Within HSE06 (partly with r2SCAN force constants) + T-matrix and Boltzmann transport, Er on the In site in zinc blende indium(III) phosphide (space group F4̄3m) (1 × 10²⁰ neutral defects per cubic centimeter) (remark: the same calculation in r2SCAN missed its lab check) is found to have a lattice thermal conductivity at 200 K of 39.4 W/(m K), a lattice thermal conductivity at 400 K of 22.0 W/(m K) and a lattice thermal conductivity at 600 K of 15.2 W/(m K).
Within r2SCAN meta-GGA, an O atom (bonded to 1 Ga and 3 Zn; 3.93 Å from the defect) at interstitial H (charge +1; as a hydroxyl; nearest metals Ga at 2.3 Å, Ga at 2.6 Å, In at 2.8 Å, In at 3.1 Å and In at 3.1 Å) in amorphous InGaZnO4 (cooled at 3 K/ps) (remark: not checked against measurements; a learned potential made the glass; without the cell's charged background, about 0.2 eV higher per unit of positive charge; with the core hole its sign may differ) is found to have an initial-state O 1s binding-energy shift (relative to its element's mean in the defect-free film) of 0.27 eV and an initial-state O 1s binding-energy shift (relative to the same atom without the defect) of 0.07 eV.
HfCl4 adsorbed on a full inhibitor layer of CF3COOH (bound by CF3COOH + OH* → C2O2F3* + H2O; 3.4 per nm²), less one molecule per cell, on amorphous SiO2 with 4.1 OH per nm² (1.45 nm² cell) was studied in r2SCAN+rVV10 (remark: not checked against measurements; one patch of a glass that a learned potential made; the slab has a lower form), where its molecular adsorption energy (negative if bound) equals -0.96 eV.
Within r2SCAN meta-GGA, the Si adatom on Ni/Si-terminated fluorite NiSi2(331) (ideal surface with the energetically preferred termination) (remark: not checked against measurements; this ideal face wouldn't be stable in equilibrium) is found to have a Vineyard attempt frequency (across [-110]) of 15 THz and a magnitude of the saddle's imaginary frequency (across [-110]) of 3.2 THz.
Tetrakis(tert-butoxo)hafnium adsorbed on a full inhibitor layer of butanethiol (bound by BuSH + OH* → C4H9S* + H2O; 3.3 per nm²) on a-HfO₂ with a surface OH coverage of 6.7 per nm² (1.19 nm² slab cell, gas phase at 10 Pa) was studied in transition-state theory on r2SCAN+rVV10 (remark: not checked against measurements; crowded by its periodic images; one patch of a glass that a learned potential made; with estimated vibrations), where its log10 of the equilibrium fractional coverage by the intact molecule, ignoring reactions (250 °C) equals -7.7.
Within r2SCAN+rVV10, an anatase cell of 8 TiO₂ units with 1 of its titanium atoms replaced by tin (epitaxial (001) film, 0% in-plane biaxial strain, P4̄2m symmetry) (remark: not checked against measurements) is found to have a share of O in the valence band edge of 0.97 and a share of Ti in the conduction band edge of 0.98.
Hhfac adsorbed on Ir(111) (Hhfac: hexafluoroacetylacetone (enol)) was studied in rev-vdW-DF2 (remark: this method missed its lab check), where its adsorption energy (negative if bound) equals -1.72 eV and its formation energy (against H2O(g), CH4(g), HF(g) and H2(g)) equals 8.03 eV.
Within B2GP-PLYP-D3(BJ)//ωB97X-D3(BJ), electron-induced dipolar dissociation (DD) of an isolated Ni(PF₃) molecule into Ni⁺ and [PF₃]⁻ (remark: not checked against measurements) is found to have a thermochemical threshold energy at 0 K of 10.43 eV.
The etch step *NH + HCl(g) → Cl (on 1 Ta) + *NH-H (HCl splitting its H-Cl bond; once the site has reacted with 1 HCl) on bare cubic TaN(100), distorted (surface unit cell of 1.54 nm²) was studied in r2SCAN+rVV10 (remark: not checked against measurements; the ideal slab's distortion is peculiar to this cell), where its adsorption energy before reaction (negative if bound) equals -0.37 eV and its reaction energy (from the separated reactants to the product) equals -2.46 eV.
Within r2SCAN with spin–orbit coupling + Boltzmann transport with a constant relaxation time, the Hf-Zn compound Hf₂Zn (space group I4/mmm) (geometry optimized at the r²SCAN level) (remark: the same calculation in r2SCAN missed its lab check on Hall coefficients for a constant mean free path) is found to have an ordinary weak-field Hall coefficient at 295 K (negative if electron-like) (field along a) of -3.54 ×10⁻¹⁰ m³/C, an ordinary weak-field Hall coefficient at 295 K (negative if electron-like) (field along c) of -2.34 ×10⁻¹⁰ m³/C and an ordinary weak-field Hall coefficient at 295 K (negative if electron-like) (averaged over directions) of -3.14 ×10⁻¹⁰ m³/C.
Within ωB97M-V//ωB97X-D3(BJ), the gas-phase dissociative electron attachment e⁻ + WF5(OH) → WF5⁻ + OH (remark: not checked against measurements) is found to have a thermochemical threshold energy at 0 K of 1.65 eV.
Within B3LYP-D4/C-PCM with no outer waters, [Hg(NO₃)(H₂O)₅]+ (solvent: water) (octahedral, singlet, ligand bound by 1 O; ligand, in any protonation state: nitrate) is found to have a bond length from Hg to the ligand's O of 2.511 Å, a shortest bond length from Hg to water of 2.352 Å and a longest bond length from Hg to water of 2.424 Å.
the aqueous cleavage of the Ge-Ge bond of Ge(GeH3)2F-GeH3 (a cluster model of germanium) by water (3 further explicit waters, in pure water, direct path with no adduct) was studied in PBE0-D3(BJ)/SMD//B3LYP-D4 (remark: this method missed its lab check), where its Gibbs energy of the reactant complex relative to the separated reactants (25 °C) equals 20.3 kJ/mol, its Gibbs energy of the transition state relative to the separated reactants (Ge-O forms, Ge-Ge breaks and H transfer, 25 °C) equals 149.4 kJ/mol and its Gibbs energy of the product complex relative to the separated reactants (25 °C) equals 24.2 kJ/mol.
A Ga atom (bonded to 4 O; 1.79 Å from the defect) at an O vacancy (charge +2; the missing O was bonded to 1 Ga and 2 Zn; nearest metals Ga at 1.8 Å, Zn at 2.1 Å, Zn at 2.2 Å, Ga at 3.2 Å and Zn at 3.5 Å) in amorphous Ga-Zn-O with Ga:Zn = 1:1 was studied in LAK on r2SCAN geometries (remark: such values missed their lab check; a learned potential made the glass; the sign means little, as η is near 1), where its quadrupole coupling C_Q of ⁷¹Ga equals 28.7 MHz.
a pair of neutral Ge and Au atoms in vacuum (energetically most favorable electronic state identified) was studied in scalar-relativistic r2SCAN, where its highest occupied orbital energy (0.8 Å apart) equals -4.98 eV, its highest occupied orbital energy (0.9 Å apart) equals -5.14 eV, its highest occupied orbital energy (1 Å apart) equals -4.94 eV, its highest occupied orbital energy (1.1 Å apart) equals -5.17 eV, its highest occupied orbital energy (1.2 Å apart) equals -4.72 eV and its highest occupied orbital energy (1.3 Å apart) equals -4.53 eV.
the gas-phase reaction Cu(thd)2 + H2 → CuH(thd) + Hthd (thd: 2,2,6,6-tetramethyl-3,5-heptanedionato) was studied in PBE0-D3(BJ), where its magnitude of the transition state's imaginary frequency equals 855 cm-1, its H-H distance in the transition state (breaking bond) equals 0.968 Å, its Cu-O distance in the transition state (breaking bond) equals 2.787 Å, its O-H distance in the transition state (forming bond) equals 1.290 Å and its Cu-H distance in the transition state (forming bond) equals 1.646 Å.